We ran r2SCAN on ordered Ge0.125Si0.875 (Amm2) and found that its VRH shear modulus G is 68.01 GPa, its VRH Young's modulus is 164.6 GPa, its ν_H is 0.210, its empirically estimated Vickers hardness is 10.27 GPa and its aggregate compressional wave velocity V_P is 8.221 km/s.
When AuInSn (P6_3mc) is calculated with PET-OMat-S (machine-learned potential), the VRH shear modulus G is 7.45 GPa, the VRH Young's modulus is 21.22 GPa, the elastic stiffness c11 is 61.88 GPa, the elastic stiffness c12 is 50.03 GPa, the elastic stiffness c13 is 42.42 GPa and the elastic stiffness c33 is 45.67 GPa.
When ordered Sn0.2Ge0.8 (Imma) is calculated with GFN1-xTB (tight binding), the VRH shear modulus G is 27.10 GPa, the VRH Young's modulus is 71.81 GPa, the ν_H is 0.325, the empirically estimated Vickers hardness is 4.092 GPa, the aggregate compressional wave velocity V_P is 4.449 km/s and the polycrystalline transverse sound velocity is 2.266 km/s.
We ran MACE-MPA-0 (machine-learned potential) on Y6InBiO2 (Fm-3m) and found that its VRH shear modulus G is 32.33 GPa, its VRH Young's modulus is 81.77 GPa, its Γ-point frequency of the computational cell's topmost phonon branch is 292.8 cm^-1, its mixing energy relative to Y3InO and Y3BiO in the Pm-3m structure is -5.248 meV/atom, its ν_H is 0.265 and its aggregate compressional wave velocity V_P is 3.896 km/s.
We ran MACE-MPA-0 (machine-learned potential) on Ba2AsTaO6 (Fm-3m) and found that its VRH shear modulus G is 60.70 GPa, its VRH Young's modulus is 159.2 GPa, its ν_H is 0.311, its aggregate compressional wave velocity V_P is 5.594 km/s, its polycrystalline transverse sound velocity is 2.929 km/s and its θ_D from elastic constants is 398.1 K.
When CaAuMgSi2 (I-4m2) is calculated with PET-MAD-S 1.6 (machine-learned potential), the VRH shear modulus G is 42.55 GPa, the VRH Young's modulus is 107.2 GPa, the elastic stiffness c11 is 128.9 GPa, the elastic stiffness c12 is 33.55 GPa, the elastic stiffness c13 is 49.98 GPa and the elastic stiffness c33 is 152.5 GPa.
We ran PET-OMAD-S (machine-learned potential) on Mg2AuAg (P4/mmm) and found that its VRH shear modulus G is 30.32 GPa, its VRH Young's modulus is 80.35 GPa, its elastic stiffness c11 is 132.4 GPa, its elastic stiffness c12 is 28.86 GPa, its elastic stiffness c13 is 68.88 GPa and its elastic stiffness c33 is 91.74 GPa.
When KSrIrH6 (F-43m) is calculated with LDA, the VRH shear modulus G is 22.21 GPa, the VRH Young's modulus is 56.45 GPa, the elastic stiffness c11 is 72.12 GPa, the elastic stiffness c12 is 25.45 GPa and the elastic stiffness c44 is 21.50 GPa.
When Ir3P3I5Cl (P31m) is calculated with MACE-MPA-0+D3(BJ) (machine-learned potential), the VRH shear modulus G is 20.92 GPa, the VRH Young's modulus is 55.18 GPa, the elastic stiffness c11 is 120.1 GPa, the elastic stiffness c12 is 47.96 GPa, the elastic stiffness c13 is 20.07 GPa and the elastic stiffness c33 is 68.66 GPa.
We ran MACE-MPA-0 (machine-learned potential) on Cs2CuAuCl6 (I4/mmm) and found that its VRH shear modulus G is 6.62 GPa, its VRH Young's modulus is 17.08 GPa, its elastic stiffness c11 is 24.32 GPa, its elastic stiffness c12 is 13.04 GPa, its elastic stiffness c13 is 4.06 GPa and its elastic stiffness c33 is 31.35 GPa.
When ordered Cd0.25Mg0.75O (P-4m2) is calculated with PBEsol, the VRH shear modulus G is 34.68 GPa, the VRH Young's modulus is 94.55 GPa, the elastic stiffness c11 is 182.0 GPa, the elastic stiffness c12 is 58.55 GPa and the elastic stiffness c13 is 105.9 GPa.
We ran SevenNet-l3i5 (machine-learned potential) on SrHOBr (P6_3mc) and found that its VRH shear modulus G is 14.61 GPa, its VRH Young's modulus is 38.21 GPa, its elastic stiffness c11 is 59.83 GPa, its elastic stiffness c12 is 26.07 GPa, its elastic stiffness c13 is 18.17 GPa and its elastic stiffness c33 is 54.68 GPa.
We ran PET-OMat-S (machine-learned potential) on InB3As2Sb2 (C2) and found that its VRH shear modulus G is 53.92 GPa, its VRH Young's modulus is 133.2 GPa, its Γ-point frequency of the computational cell's topmost phonon branch is 568.6 cm^-1, its ν_H is 0.236, its empirically estimated Vickers hardness is 8.142 GPa and its aggregate compressional wave velocity V_P is 5.206 km/s.
When AuIn3P2Te2 (P-4m2) is calculated with LDA, the VRH shear modulus G is 21.38 GPa, the VRH Young's modulus is 57.54 GPa, the elastic stiffness c11 is 91.70 GPa, the elastic stiffness c12 is 40.43 GPa, the elastic stiffness c13 is 52.83 GPa and the elastic stiffness c33 is 82.29 GPa.
When BaMgTl2Cl6 (R-3) is calculated with PBEsol, the VRH shear modulus G is 7.42 GPa, the VRH Young's modulus is 20.01 GPa, the elastic stiffness c11 is 40.04 GPa, the elastic stiffness c12 is 23.65 GPa and the elastic stiffness c13 is 15.65 GPa.
We ran PET-OMat-S+D3(BJ) (machine-learned potential) on ordered ZnSe0.5Te0.5 (I-42d) and found that its VRH shear modulus G is 23.86 GPa, its VRH Young's modulus is 62.50 GPa, its elastic stiffness c11 is 74.20 GPa, its elastic stiffness c12 is 44.88 GPa, its elastic stiffness c13 is 45.40 GPa and its elastic stiffness c33 is 72.54 GPa.
We ran PET-MAD-S 1.6 (machine-learned potential) on Cd2Zn5Te7 (R3m) and found that its VRH shear modulus G is 20.11 GPa, its VRH Young's modulus is 52.32 GPa, its elastic stiffness c11 is 71.53 GPa, its elastic stiffness c12 is 31.04 GPa, its elastic stiffness c13 is 25.64 GPa and its elastic stiffness c33 is 86.71 GPa.
We ran PET-OMat-S (machine-learned potential) on La2Au (R-3m) and found that its VRH shear modulus G is 8.51 GPa, its VRH Young's modulus is 23.52 GPa, its elastic stiffness c11 is 45.17 GPa, its elastic stiffness c12 is 34.25 GPa, its elastic stiffness c13 is 27.08 GPa and its elastic stiffness c33 is 37.36 GPa.
We ran PBEsol on Au2ZnGeTe4 (I-4) and found that its VRH shear modulus G is 18.61 GPa, its VRH Young's modulus is 50.15 GPa, its elastic stiffness c11 is 71.31 GPa, its elastic stiffness c12 is 47.84 GPa, its elastic stiffness c13 is 47.02 GPa and its elastic stiffness c33 is 67.73 GPa.
When Zn4Se3SF4 (P1) is calculated with PBEsol, the VRH shear modulus G is 9.41 GPa, the VRH Young's modulus is 23.40 GPa, the Γ-point frequency of the computational cell's topmost phonon branch is 503.5 cm^-1, the mixing energy relative to ZnSeF and ZnSF in the C2 structure is 2.488 meV/atom, the ν_H is 0.244 and the aggregate compressional wave velocity V_P is 2.610 km/s.
We ran r2SCAN on FeZn3Te4 (P-42m) and found that its VRH shear modulus G is 21.82 GPa, its VRH Young's modulus is 57.00 GPa, its elastic stiffness c11 is 65.60 GPa, its elastic stiffness c12 is 41.86 GPa, its elastic stiffness c13 is 39.07 GPa and its elastic stiffness c33 is 69.97 GPa.
When HfSiC2 (Pmc21) is calculated with SevenNet-0 (machine-learned potential) (remark: doubtful: the cell is unstable against strain in DFT), the VRH shear modulus G is 52.73 GPa, the VRH Young's modulus is 143.8 GPa, the ν_H is 0.363, the aggregate compressional wave velocity V_P is 5.734 km/s, the polycrystalline transverse sound velocity is 2.655 km/s and the θ_D from elastic constants is 380.6 K.
We ran PBEsol on Cu3Sc2AlO6 (C2/m) and found that its VRH shear modulus G is 54.98 GPa, its VRH Young's modulus is 147.7 GPa, its Γ-point frequency of the computational cell's topmost phonon branch is 711.4 cm^-1, its mixing energy relative to CuAlO2 and CuScO2 in the R-3m structure is 28.39 meV/atom, its ν_H is 0.343 and its aggregate compressional wave velocity V_P is 6.944 km/s.
When Ca3As2P (P-62m) is calculated with SevenNet-0 (machine-learned potential), the VRH shear modulus G is 20.31 GPa, the VRH Young's modulus is 53.42 GPa, the elastic stiffness c11 is 77.29 GPa, the elastic stiffness c12 is 36.53 GPa, the elastic stiffness c13 is 32.98 GPa and the elastic stiffness c33 is 74.45 GPa.
We ran PET-OMAD-S (machine-learned potential) on In2GaAs2P (Cm) and found that its VRH shear modulus G is 29.63 GPa, its VRH Young's modulus is 76.35 GPa, its ν_H is 0.288, its empirically estimated Vickers hardness is 4.474 GPa, its aggregate compressional wave velocity V_P is 4.360 km/s and its polycrystalline transverse sound velocity is 2.377 km/s.
When CdHg2S2Se (R3m) is calculated with PBEsol, the VRH shear modulus G is 15.43 GPa, the VRH Young's modulus is 42.46 GPa, the elastic stiffness c11 is 80.20 GPa, the elastic stiffness c12 is 49.22 GPa, the elastic stiffness c13 is 40.63 GPa and the elastic stiffness c33 is 89.67 GPa.
We ran r2SCAN on In4P2AsSb (P-4m2) and found that its VRH shear modulus G is 29.09 GPa, its VRH Young's modulus is 74.85 GPa, its elastic stiffness c11 is 105.0 GPa, its elastic stiffness c12 is 25.28 GPa and its elastic stiffness c13 is 45.40 GPa.
When Sr2MgCd3In2Sn2 (C2) is calculated with PET-OMAD-S (machine-learned potential), the VRH shear modulus G is 20.96 GPa, the VRH Young's modulus is 54.06 GPa, the Γ-point frequency of the computational cell's topmost phonon branch is 218.9 cm^-1, the mixing energy relative to SrMg2InSn and SrCd2InSn in the I4mm structure is -6.605 meV/atom, the ν_H is 0.290 and the aggregate compressional wave velocity V_P is 3.374 km/s.
We ran PBEsol on NaLuSb2O6 (R3) and found that its VRH shear modulus G is 39.51 GPa, its elastic stiffness c44 is 38.16 GPa, its polycrystalline transverse sound velocity is 2.476 km/s and its θ_D from elastic constants is 340.5 K.
When Ba4Pb3O10 (I4/mmm) is calculated with MACE-MPA-0 (machine-learned potential), the VRH shear modulus G is 46.25 GPa, the VRH Young's modulus is 117.8 GPa, the elastic stiffness c11 is 158.8 GPa, the elastic stiffness c12 is 39.09 GPa, the elastic stiffness c13 is 53.06 GPa and the elastic stiffness c33 is 174.7 GPa.
When Mg2Cu3As (R-3m) is calculated with SevenNet-0 (machine-learned potential), the VRH shear modulus G is 25.92 GPa, the VRH Young's modulus is 71.25 GPa, the elastic stiffness c11 is 128.6 GPa, the elastic stiffness c12 is 75.11 GPa, the elastic stiffness c13 is 76.02 GPa and the elastic stiffness c33 is 141.9 GPa.
We ran PET-OMat-S (machine-learned potential) on Li2SrSe2 (P-3m1) and found that its VRH shear modulus G is 25.93 GPa, its VRH Young's modulus is 62.98 GPa, its elastic stiffness c11 is 69.18 GPa, its elastic stiffness c12 is 20.13 GPa, its elastic stiffness c13 is 19.09 GPa and its elastic stiffness c33 is 75.93 GPa.